First-principles data

Ga2 Ge1 Mg1 N4 (Pmm2, #25) | TASK | onset of strong absorption (10 per μm): 4.510 eV | reflectance at 589 nm: 14.30 % | refractive index at 589 nm: 2.216 | extinction coefficient at 589 nm: 0.006 | refractive index at 193 nm: 2.642 | extinction coefficient at 193 nm: 0.581
Cu2 Ge1 In1 La1 (P4/nmm, #129), (100) surface plane, 8.5 Å film | GAM (remark: doubtful: it includes the strain energy of another functional's geometry) | surface energy: 0.96 J/m2
Fe5Si3 (P63/mcm), Li substituting for Fe (8-fold site), 3.33% Li | PBEsol | density of states within about 0.4 eV of the Fermi level: 0.896 states/eV per atom | spin polarisation near the Fermi level: -28.43 % | net spin moment of the cell: 39.77 μB | largest spin moment on one atom: 1.719 μB
P2 Ru3 Ti1 (Pmc21, #26), (010) surface plane, 13.6 Å film | r2SCAN | work function: 3.98 eV
Pt3 S9 Se1 Sn2 (Cm, #8), 2D sheet, 1 layer | r2SCAN+D3(BJ) | mean distance to the nearest neighbour: 2.421 Å | height between the outermost atoms: 3.105 Å | lattice constant a: 3.596 Å | lattice constant b: 30.98 Å
Ag5 Au1 Pt9 (Cm, #8) | EAM (force field) | volume: 15.4 Å³/atom
V2AlC MAX phase, Mo_Al center, 1 in 8 | HISS | density of states within about 0.4 eV of the Fermi level: 0.421 states/eV per atom
Ag2 Ca1 Ge1 S4 (I222, #23), (100) surface plane, 10.2 Å film | PBEsol | electron affinity: 4.47 eV
O12 V6 W1 (R-3, #148), (11-20) surface plane, 8.9 Å film | PBEsol | density of states within about 0.2 eV of the Fermi level: 0.488 states/eV per atom | spin polarisation near the Fermi level: 97.76 % | largest spin moment on one atom: 1.736 μB
cubic ZnO2, (110) surface plane, 5.2 Å film | SevenNet-l3i5 (machine-learned potential) | surface energy: 1.11 J/m2
orthorhombic Cu2ZnSiS4, Pd_Zn center, 1 in 4 | r2SCAN | substitution energy: 2.06 eV
Al1 Cr1 Mn1 Mo1 (F-43m, #216) | mBEEF (remark: doubtful) | magnetic moment: 0.51 μB/atom
Au2 Rh1 Sr8 (C2/m, #12), Ag_Au center, 1 in 6 | r2SCAN | density of states within about 0.4 eV of the Fermi level: 0.669 states/eV per atom
Al1 Ga1 In1 Sb3 (P2, #3), Ti_In center, 1 in 4 | MS1 (remark: doubtful: it includes the strain energy of another functional's geometry) | substitution energy: 0.74 eV
1T-SiTe2 (P-3m1), Pb substituting for Si, 1 in 9 | r2SCAN+D3(BJ) | lattice constant a: 3.827 Å | lattice constant c: 6.853 Å | mean distance from the doped site to its 6 nearest neighbours: 3.021 Å | change in volume per atom: 4.247 %
Ca1 Ni1 P2 Pd1 (I-4m2, #119) | PBEsol | density of states within about 0.2 eV of the Fermi level: 0.416 states/eV per atom | shear modulus (Hill average): 60.65 GPa | Young's modulus (Hill average): 157.3 GPa | elastic constant C11: 208.6 GPa | elastic constant C12: 63.44 GPa | elastic constant C13: 98.60 GPa